the reaction MoH2* + H* → MoH* + H2* on Mo(321) by RPBE//rev-vdW-DF2 (remark: only an estimate, as no saddle converged) => activation barrier from reactants adsorbed at infinite separation 1.17 eV
surface reaction CCC(CH3)CO* + O* ⟶ CCC(CH2)CO* + OH* on the Ru(10-15) slab by rev-vdW-DF2 (remark: this method missed its lab check) => activation barrier from reactants adsorbed at infinite separation 1.40 eV
the reaction TiCl4* + AlCl2* → AlCl3* + TiCl3* on Al-terminated γ-TiAl(110) by rev-vdW-DF2 (remark: this method missed its lab check) => activation barrier from reactants adsorbed at infinite separation 0.38 eV
Langmuir–Hinshelwood step RhH* + H* → Rh* + H2* on the Al/Rh-terminated (110) face of RhAl by optB88-vdW//rev-vdW-DF2 (remark: the same calculation in rev-vdW-DF2 missed its lab check; only an estimate, as no saddle converged) => activation barrier from reactants adsorbed at infinite separation 1.36 eV
formation of C* and OH* from CH* and O* on the Ir(111) facet by r2SCAN+rVV10//rev-vdW-DF2 (remark: the same calculation in rev-vdW-DF2 missed its lab check) => activation barrier from reactants adsorbed at infinite separation 2.02 eV
Langmuir–Hinshelwood step AlH3Br* + WBr4* → WHBr4* + AlH2Br* on W(110) by r2SCAN+rVV10//rev-vdW-DF2 (remark: the same calculation in rev-vdW-DF2 missed its lab check; the path may rise further; only an estimate, as no saddle converged; a reactant or product has no intact minimum) => activation barrier from reactants adsorbed at infinite separation 0.68 eV
surface reaction CH3CH* + O* ⟶ CH3C* + OH* on the Cu(111) slab by rev-vdW-DF2 (remark: this method missed its lab check) => activation barrier from reactants adsorbed at infinite separation 0.91 eV
reaction NH2* + O* → NH* + OH* on the Co/Si-terminated CoSi2(110) surface by rev-vdW-DF2 (remark: this method missed its lab check; the top lies below the separated reactants or products) => activation barrier from reactants adsorbed at infinite separation 0.65 eV
Ta(NH2)F5(a) + H(a) → Ta(NH2)F4(a) + HF(a) on an ε-TaN(10-11) slab terminated by N atoms by RPBE//rev-vdW-DF2 (remark: a bond is so stretched that an adsorbate may be little more than its pieces; freeing the products takes more than this barrier; the barrier may be far too high, as the path may not begin at the reactant's lowest pose; the path may not begin at the reactant's pose; only an estimate, as no saddle converged; a reactant or product has no intact minimum) => activation barrier from reactants adsorbed at infinite separation 1.23 eV
step AlI2(ad) + [Ni(tmeda)Cl2](ad) → AlClI2(ad) + [Ni(tmeda)Cl](ad) at the Al/Ni-terminated (110) face of NiAl, tmeda: tetramethylethylenediamine by r2SCAN+rVV10//rev-vdW-DF2 (remark: the same calculation in rev-vdW-DF2 missed its lab check; further bonds break past the saddle) => activation barrier from reactants adsorbed at infinite separation 0.08 eV
reaction Rh(acac)3* + O* → Rh(CH3C(O)CHC(CH2)O)(acac)2* + OH* on Rh(111) precovered with 5.1 O per nm², 1.57 nm² cell, acac: acetylacetonate by rev-vdW-DF2 (remark: this method missed its lab check on clean surfaces' barriers) => activation barrier from reactants adsorbed at infinite separation 1.31 eV
reaction Ti(CH3)* + H* → Ti* + CH4* on Si-terminated C54-TiSi2(111) by rev-vdW-DF2 (remark: this method missed its lab check; the saddle is only one stage's, and another may be higher; DFT didn't follow the whole path) => activation barrier from reactants adsorbed at infinite separation 0.39 eV
reaction MoH2Cp2* + H* → MoHCp2* + H2* on Si-terminated hexagonal MoSi2(10-11) by RPBE//rev-vdW-DF2 => activation barrier from reactants adsorbed at infinite separation 0.88 eV